Calculated properties

PBEsol ΔSCF on r2SCAN+rVV10 geometries gives a surface As atom (bonded to 2 Ga, and to O of the adsorbate; 0.2 Å above the adsorbate-free surface's top heavy atom) beside intact adsorbed RuO4 on bare, unpassivated (110) GaAs (0.74 nm⁻² coverage) (remark: its lab check passed, but had no case like this; partly dissociated, with a bond stretched by over 18%; its calibration, in a metal, may not carry over; a bond of the surface opens) a BE(As 3d5/2) relative to E_vac of the surface prior to adsorption (single-line experimental calibration) of 46.19 eV.
r2SCAN ΔSCF on r2SCAN+rVV10 geometries gives an As atom (bonded to 3 H, and to Ga of the surface) of intact adsorbed AsH3 on bare, unpassivated (110) In0.5Ga0.5As (0.69 nm⁻² coverage) (remark: its lab check passed, but had no case like this; the alloy is an ordered stand-in; its calibration, in a metal, may not carry over) a BE(As 3d5/2) relative to E_vac of the surface prior to adsorption (single-line experimental calibration) of 48.00 eV.